Computed values

formula	space group	method	remark	enthalpy of formation [eV atom⁻¹]
In6ZnBa	#123	r2SCAN+SOC	doubtful: it includes the strain energy of another functional's geometry	-0.32
Co2Zr5SiGe3	#156	DFT (PBEsol)	-	-0.27